First-principles data

According to r²SCAN+rVV10, SrLaAsTe [P4/mmm] has a net magnetization of 0.00 μB per atom.
According to r²SCAN+U, VOF [Pnma] has a largest atomic magnetic moment of 1.52 μB, a Js of 0.65 T and an energy gain of the FM state over the most stable alternative spin configuration of 3 meV per magnetic atom.
At the PBEsol level, the lithium gallium hydride LiGaH₄ [I4₁/amd] shows a formation energy from the elements of -0.10 eV atom⁻¹.
At the r2SCAN level, intermetallic PdPb₃ [Cmce] (non-spin-polarized) shows a volume of 26.1 A^3/atom.
At the PBEsol+DMFT at 600 K, paramagnetic level, the yttrium manganese oxide YMn₇O₁₂ [Im-3] shows a largest instantaneous local magnetic moment along one axis from DMFT of 4.04 μB and a largest long-lived local moment along one axis in paramagnetic DMFT of 4.0 μB.
According to r²SCANh, BaAl₂GeS₆ [P1] has a computed min. direct gap of 4.04 eV, a crystal density of 3.23 g/cm3 and a formation energy ΔEcp relative to the most competing phases of 7 meV atom⁻¹.
According to r2SCAN, La₈Sb₃I₈ [P-3m1] has a volume of 41.8 A^3/atom.
At the r²SCAN+U level, Li3FeF6 [P-31c] shows a crystal density of 3.07 g/cm3.